Computed values

1. TaFeCoSi (F4̄3m, cubic): DFT-PBEsol net magnetization 0.50 Bohr magnetons per atom
2. Ti3NbPdPt (I4/mmm): DFT-HSE06 DOS near E_F (about ±0.4 eV) 0.800 states/eV per atom, frequency of the highest optical mode at Γ in the computed cell 294.3 cm⁻¹
3. Sc₂ZrAlC (P4/mmm, tetragonal): DFT (LDA) cell volume per atom 17.3 Å^3/atom
4. Na2LiAg2AuC6 (C2): HISS (remark: doubtful) electron effective mass 0.39 mₑ
5. Sn₃CSi₂ (Imm2, orthorhombic): DFT-r2SCAN DOS near E_F (about ±0.2 eV) 0.246 states/eV per atom
6. Zr₃S₂ (I4/mmm, tetragonal): r2SCAN+rVV10 calculated band gap E_g 0.00 eV
7. wurtzite gallium phosphide, +3% isotropic strain within the (112̄0) plane: PET-MAD-S 1.6 (machine-learned potential) total energy per atom referenced to zero strain 19.36 meV/atom, direction-averaged in-plane stress σ_ip (positive for tension) 4.926 GPa
8. Ta₅Zn (P6̄2m, hexagonal): DFT-PBEsol E_f 0.24 eV/atom